First-principles data

bare CoSi2(111), ending in a Si-Co-Si trilayer, N atom (bonded to 3 Si, and to Si of the surface) of intact adsorbed trisilylamine, coverage 0.91 per nm² | RPBE ΔSCF on r2SCAN+rVV10 geometries (remark: not checked against measurements; at best metastable, as a reacted form is lower) | nitrogen 1s core-electron binding energy shift (ΔCEBE) from N bonded to 3 Si in gaseous SiH₃(NSi₂H₆), after addition of the work function of the surface without adsorbate: -0.12 eV
Si₃N₄ on (1-100)-oriented GaN, N atom (bonded to 3 Si at 1.76 to 1.80 Å; 1.8 Å into the amorphous Si3N4 from the interface) in a stack | r2SCAN ΔSCF on HSE06 geometries (remark: atoms' shifts narrowly missed their lab check; one small model of the interface; includes this model's interface dipole) | N 1s core-level shift with respect to the mean binding energy in the GaN interior: -0.38 eV
cubic BN, Si replacing B adjacent to a missing N atom (Si_{B}–v_{N}), charge -2, atom: N with 3 B at 1.52 to 1.53 Å and 1 Si at 2.04 Å, 2.0 Å from the defect | r2SCAN ΔSCF (remark: such values missed their lab check) | N 1s binding energy shift with respect to the pristine bulk: -2.36 eV | N 1s BE shift due to initial-state effects, relative to the perfect lattice: -2.22 eV | core-hole screening component of the nitrogen 1s XPS chemical shift vs. the defect-free crystal: -0.14 eV
wurtzite GaN, Ca replacing Ga (Ca_{Ga}), charge -1, atom: N with 3 Ga at 1.88 to 1.89 Å and 1 Ca at 2.22 Å, 2.2 Å from the defect | r2SCAN ΔSCF (remark: such values missed their lab check) | N 1s binding energy shift with respect to the pristine bulk: -1.30 eV | N 1s BE shift due to initial-state effects, relative to the perfect lattice: -1.43 eV | core-hole screening component of the nitrogen 1s XPS chemical shift vs. the defect-free crystal: 0.13 eV
non-crystalline InGaZnO₄ carrying 6.9 OH per nm² of surface, N atom (bonded to 2 C and Zr, and to Ga of the surface; N-C 1.47 to 1.48 Å, N-Zr 2.26 Å, N-surface Ga 2.07 Å) of intact adsorbed ZrCp(NMe2)3, adsorbed at a surface density of 0.86 × 10¹⁴ per cm² | r2SCAN ΔSCF on r2SCAN+rVV10 geometries (remark: not checked against measurements; one small patch, and a learned potential made the glass; the surface is metastable, as it has a lower form; at best metastable, as a reacted form is lower) | shift in N 1s binding energy from that of N bonded to 2 C and Zr in tris(dimethylamido)cyclopentadienylzirconium vapour: 0.87 eV | initial-state part of the N 1s shift (relative to N bonded to 2 C and Zr in gaseous ZrCp(NMe2)3): 1.82 eV | final-state (screening) part of the N 1s shift (relative to N bonded to 2 C and Zr in gaseous ZrCp(NMe2)3): -0.95 eV
bare Si(100) slab with p(2×2) dimer buckling, N atom (bonded to 2 C and Al, and to Si of the surface; one of 2 alike) of intact adsorbed Al(NMe2)3, adsorbed at a surface density of 0.85 × 10¹⁴ per cm² | PBEsol ΔSCF on r2SCAN+rVV10 geometries (remark: not checked against measurements) | N 1s BE shift referenced to N with 2 C and one Al as bonded neighbours in Al(NMe2)3 vapour: 1.10 eV
bare (111)-oriented rhodium surface, N atom (in C8H24N4Ta; bonded to 2 C and Ta, and to Rh of the surface; one of 2 alike) of reacted Ta(NMe2)5 (split into C8H24N4Ta (on Rh) and C2H6N (on Rh)), adsorbed at a surface density of 1.01 × 10¹⁴ per cm² | RPBE ΔSCF on r2SCAN+rVV10 geometries (remark: not checked against measurements; other products may be lower) | N 1s core-level shift (CLS) referenced to the average of the distinct N sites bonded to 2 C and Ta in a free Ta(NMe2)5 molecule, with the adsorbate-free substrate's work function added: 0.57 eV
clean monoclinic ZrO₂(-111) surface, N atom (bonded to 2 C, and to Zr of the surface) of intact adsorbed pyridine, adsorbed at a surface density of 0.75 × 10¹⁴ per cm² | r2SCAN ΔSCF on r2SCAN+rVV10 geometries (remark: not checked against measurements) | core-level N 1s binding-energy shift (relative to N bonded to 2 C in gaseous pyridine): 0.56 eV | initial-state part of the N 1s shift (relative to N bonded to 2 C in gaseous pyridine): 2.03 eV | final-state (screening) part of the N 1s shift (relative to N bonded to 2 C in gaseous pyridine): -1.47 eV
SiO₂ (amorphous, Si-CH₃ coverage 4.1 nm⁻²), N atom (in a molecule with no bond to the surface; bonded to C and N) of intact adsorbed 1,2,4-triazole, adsorbed at a surface density of 0.69 × 10¹⁴ per cm² | HSE06 ΔSCF on r2SCAN+rVV10 geometries (remark: not checked against measurements; one small patch, and a learned potential made the glass) | core-level N 1s binding-energy shift (relative to N bonded to C and N in gaseous triazole): -1.77 eV
Ir(111) with a quarter monolayer of O adsorbed at fcc hollows in a (2×2) pattern, N atom (bonded to 2 C and Ti; one of 2 alike) of intact adsorbed Ti(NMe2)4, adsorbed at a surface density of 0.98 × 10¹⁴ per cm² | PBEsol ΔSCF on r2SCAN+rVV10 geometries (remark: not checked against measurements; partly dissociated, with a bond stretched by over 18%) | N 1s BE shift vs. N bonded to 2 C and Ti in Ti(NMe2)4(g) (adsorbate-free surface WF added): 0.39 eV
beta-Ga2O3 (C2/m), interstitial N, charge -1, on the O site with 3 Ga at 1.84 to 1.94 Å, atom: N with 1 O at 1.44 Å and 3 Ga at 1.91 to 1.99 Å, part of the defect | r2SCAN ΔSCF (remark: such values missed their lab check) | N 1s binding energy minus that of nitrogen substituting for oxygen in charge state -1: 2.44 eV | initial-state term of ΔEB(N 1s) (reference: N on the O site, defect charge -1): 2.26 eV | final-state contribution to the N 1s core-level shift relative to N on the O site in charge state -1: 0.18 eV
p(2×2) asymmetric-dimer phase of clean Si₀.₅Ge₀.₅(100), N atom (bonded to 2 C, and to Si of the surface) of intact adsorbed pyridine, adsorbed at a surface density of 0.82 × 10¹⁴ per cm² | r2SCAN ΔSCF on r2SCAN+rVV10 geometries (remark: not checked against measurements; one random arrangement of the alloy; less sure, as electrons probably drifted into a level that the hole pulls down) | core-level N 1s binding-energy shift (relative to N bonded to 2 C in gaseous pyridine): 0.76 eV | final-state (screening) part of the N 1s shift (relative to N bonded to 2 C in gaseous pyridine): -2.74 eV
Ru(0001) surface with a 1/4 ML p(2×2) oxygen adlayer in hcp hollow sites, N atom (bonded to N, and to Ru of the surface) of intact adsorbed N2, adsorbed at a surface density of 0.99 × 10¹⁴ per cm² | PBEsol ΔSCF on r2SCAN+rVV10 geometries (remark: not checked against measurements) | change in N 1s binding energy from that of N bonded to N in N₂ vapour, after adding the surface's pre-adsorption work function: -4.32 eV
hydroxylated anatase TiO2(001), with 4.7 terminal OH per nm², N atom (in C6H19N2Si, which has no bond to the surface; bonded to H, 2 C and Si; donating an H bond to O) of reacted SiMe2(NMe2)2 (turned into C6H19N2Si (with H from the slab, with no bond to the surface)), coverage 0.78 per nm² | r2SCAN ΔSCF on r2SCAN+rVV10 geometries (remark: not checked against measurements; the real surface's full reconstruction is left out; other products may be lower) | N 1s core-electron binding energy shift (ΔCEBE) from N with 2 C and one Si as bonded neighbors in an isolated Me2Si(NMe2)2 molecule: 2.66 eV | initial-state term of the nitrogen 1s core-level shift (CLS), taking nitrogen bonded to 2 C and Si in an isolated (CH₃)₂Si[N(CH₃)₂]₂ molecule as zero: 3.72 eV | final-state term of the N 1s CLS vs N bonded to 2 C and Si in SiMe2(NMe2)2(g): -1.06 eV
bare NiSi(010), in the setting Pnma, whose b is the shortest axis, N atom (bonded to 3 F, and to Ni of the surface) of intact adsorbed NF3, coverage 0.89 per nm² | PBEsol ΔSCF on r2SCAN+rVV10 geometries (remark: not checked against measurements; the thin slab distorts; the surface is metastable, as it has a lower form; at best metastable, as a reacted form is lower) | nitrogen 1s core-electron binding energy shift (ΔCEBE) from N bonded to 3 F in gaseous NF₃, after addition of the work function of the surface without adsorbate: -4.22 eV
Si₃N₄ on polar Al₀.₂₅Ga₀.₇₅N surfaces, N atom (bonded to 1 N at 1.61 Å and 3 Si at 1.74 to 1.99 Å; 1.6 Å from the defect's centre; 4.7 Å into the amorphous Si3N4 from the interface at the metal face (0001) of Al0.25Ga0.75N) at an N dangling bond (backed by two Si) (charge +1; 3.5 Å into the amorphous Si3N4 from the interface at the metal face (0001) of Al0.25Ga0.75N) in a stack | HSE06 ΔSCF (remark: atoms' shifts narrowly missed their lab check; one small model of the interface; includes this model's interface dipole) | N 1s core-level shift relative to the mean binding energy inside defect-free Al₀.₂₅Ga₀.₇₅N: 3.02 eV